First-principles data

[AM05] Fe₂S₃N (Pm): magnetic moment per atom = 0.14 μB per atom
[HSE06 hybrid DFT] intermetallic Mn₃Al₂Sn (Cmmm): calculated bandgap energy = 0.00 eV
[HSE06 hybrid DFT] Cd3S2Te (Cm): unit cell dimension a = 7.481 angstrom, lattice parameter b = 12.97 angstrom, c-axis lattice parameter = 7.489 angstrom, theoretical density = 5.127 g/cm3, mean NN distance = 2.596 angstrom, conventional unit cell angle β = 109.4 degrees
[DFT (PBEsol)] B2SbAs (P-4m2): harmonic average of the effective mass of holes over crystal directions = 0.233 m₀, shear modulus (VRH average) = 101.3 GPa, Hill-averaged Young's modulus = 237.5 GPa, single-crystal elastic constant C11 = 266.8 GPa, single-crystal elastic constant C12 = 25.54 GPa
[DFT (PBEsol)] Sr₃LaRuZnO₈ (Amm2), +0.8% equibiaxial strain in (100): largest local magnetic moment (spin contribution) = 1.404 μ_B, strain energy = 1.010 meV atom⁻¹, mean biaxial stress (tension positive) = 1.647 GPa
[r2SCAN meta-GGA] Ga₂As₂Se₃Te₃ (P2/m), -1% uniaxial deformation along [010]: strain averaged over the two transverse directions = 0.539 %
[PET-OMat-S (machine-learned potential)] TaNb (P4/nmm): ΔE vs. Fd3̄m order = -5.335 meV atom⁻¹
[MACE-MPA-0 (machine-learned potential)] Pd2Fe3Co2 (Imm2): shear modulus (VRH average) = 56.57 GPa, Hill-averaged Young's modulus = 151.6 GPa, polycrystalline Poisson's ratio ν (Hill average) = 0.340, longitudinal sound velocity vl (polycrystalline) = 5.045 km s⁻¹, transverse wave speed cT in a polycrystalline solid = 2.487 km s⁻¹, Debye temperature from elastic constants = 354.2 K